Calculated properties

BLYP+D3 run on ordered In0.75Ga0.25Te0.5Se0.5 [P3m1, trigonal], neutral point defect Te(Se) (site 1 of 2), 32-atom cell, from the pure elements (remark: doubtful: it includes the strain energy of another functional's geometry) finished: formation energy = 0.61 eV